Q: What does MACE-MPA-0 (machine-learned potential) give for ZrCuInBi in P4/nmm (-1% biaxial strain in the (001) plane)?
A: The strain-induced change in total energy is 1.879 meV per atom and the average in-plane normal stress (+ tensile, − compressive) is -1.430 GPa.

Task: estimate the LDA result for CsKTe in F-43m (cell parameters taken from CsKSe).
Answer: compression modulus 30 GPa

Task: estimate the GGA-PBE result for LaYAl2O6 in R32.
Answer: electron effective mass 1.30 mₑ

Q: What does GGA-PBE give for cubic spinel Zn2GeO4?
A: The theoretical bandgap energy is 1.2 eV.
When Zn2GeO4 (R-3) is measured, the band gap is 4.68 eV.

Task: estimate the HSEsol result for 2H-CuAlO2 in P63/mmc (at 12 GPa).
Answer: theoretical Eg^dir 3.787 eV

Q: What does HSE give for Cs2CdPbF6 in Fm-3m?
A: The theoretical bandgap energy is 5.1 eV.

Task: estimate the RPBE result for Bi2TiWO8 in C2.
Answer: orientationally averaged effective hole mass (harmonic average) 0.702 mₑ

Q: What does PET-OMat-S (machine-learned potential) give for B4Al4N5P3 in Pm?
A: The volume is 10 A^3/atom.

Q: What does r²SCAN give for NdGeSi in Imma (ε_biax = -3% in the (001) plane) (remark: doubtful)?
A: The mean density of states in a window of roughly ±0.2 eV centred on EF is 0.737 states/eV per atom and the spin polarisation near the Fermi level is 46.77 %.

Q: What does GGA-PBEsol give for ZrTi2N3 in P2/m (uniaxial strain ∥ [010]: -2.4%)?
A: The lattice parameter a is 5.341 angstrom, the lattice parameter b is 2.997 angstrom, the cell length c is 7.572 angstrom, the theoretical density is 6.275 g/cm^3, the average nearest-neighbor distance is 2.135 angstrom and the distance from titanium to the closest atom in its first coordination shell is 2.086 angstrom.

Q: What does GGA-PBEsol give for GaBP2 in R3m (uniaxial strain ∥ [0001]: +1%)?
A: The volume is 16 A^3/atom.

Q: What does GGA-PBE give for TiSiC2 in P3m1 (ε_biax = +2.4% in the (0001) plane)?
A: The strain-induced change in total energy is 15.21 meV per atom and the average in-plane normal stress (+ tensile, − compressive) is 8.312 GPa.

Q: What does GGA-PBE give for Mg2Cd2SSeTe2 in Pmm2 (ε_biax = +0.5% in the (001) plane)?
A: The theoretical Eg^dir is 1.137 eV.

Q: What does PBE+D3(BJ) give for Cs2SnI6 in Fm-3m (uniaxial strain ∥ [001]: -2%) (remark: without LO-TO splitting)?
A: The highest optical phonon frequency at Γ is 152 cm⁻¹.

Task: estimate the GGA-PBEsol result for IrPdGe in P63/mmc (on the lattice of IrNiGe).
Answer: mean density of states in a window of roughly ±0.2 eV centred on EF 0.459 states/eV per atom

Q: What does GGA-PBEsol give for Fe2S3 in R-3c (-1.5% uniaxial strain along [0001])?
A: The volume is 13 A^3/atom.

Task: estimate the LDA result for ordered InSb0.25P0.75 in P-43m (ε_biax = +2.4% in the (001) plane).
Answer: strain-induced change in total energy 7.290 meV per atom and average in-plane normal stress (+ tensile, − compressive) 1.821 GPa

Task: estimate the GGA-PBE result for Sc3BTl in Pm-3m (remark: doubtful: differences from other cells or methods may come from unequal k-meshes, smearings or other settings).
Answer: compression modulus 77 GPa

Q: What does GGA-PBE give for Al3As2PO12 in C2 (uniaxial strain ∥ [001]: -0.8%) (remark: doubtful)?
A: The orientationally averaged effective hole mass (harmonic average) is 8.550 mₑ.

Task: estimate the GGA-PBE result for a sheet of Sb2STe2 (+2.4% biaxial strain in its plane) (remark: doubtful).
Answer: orientationally averaged effective hole mass (harmonic average) 0.940 mₑ

Q: What does PBE+D3(BJ) give for AlBP2 in P-6m2?
A: The theoretical density is 2.119 g/cm^3, the average nearest-neighbor distance is 2.094 angstrom, the lattice parameter a is 3.628 angstrom, the cell length c is 6.857 angstrom and the avg. NN distance at the P site (3 neighbors) is 2.094 angstrom.

Task: estimate the r²SCAN result for MgZn in Fd-3m (remark: without LO-TO splitting).
Answer: highest optical phonon frequency at Γ 287 cm⁻¹

Q: What does PBE+D3(BJ) give for Si2GeN4 in P21/m (+2% uniaxial strain along [010])?
A: The orientationally averaged effective hole mass (harmonic average) is 1.095 mₑ.

Q: What does r²SCAN give for Sn2WSiO8 in R3m (at 2 GPa)?
A: The electron effective mass is 0.73 mₑ.